DFT results

1. GaP (gallium phosphide), H–Si complex (H_i–Si_Ga), defect charge +1, electron spin 1/2, point symmetry close to C_3v: HSE (remark: this charge is never the stable one) spin population summed over all Ga atoms 0.10 electrons, spin population summed over all H atoms 0.15 electrons, spin population summed over all P atoms 0.54 electrons, spin population summed over all Si atoms 0.22 electrons
2. monoclinic gallium oxide, Zn–Li complex (ZnGa–LiGa), S = 1/2 center of charge 0 and roughly C1 symmetry, on one Ga site coordinated by 4 O at 1.84 Å on average and another by 4 O at 1.84 Å on average: DD-PBE0 on HSE06 geometries spin population summed over all Ga atoms -0.02 electrons, spin population summed over all Li atoms 0.00 electrons, spin population summed over all O atoms 1.02 electrons, spin population summed over all Zn atoms 0.00 electrons